{"formula": "CoPtCu₄", "sg": "No. 164", "case": "(101̄0) surface plane, 4.5 Å film", "xc": "LDA", "theoretical band-gap energy [eV]": 0.00}
{"formula": "Ti₄NiGe₃", "sg": "No. 140", "xc": "PBEsol", "theoretical band-gap energy [eV]": 0.00}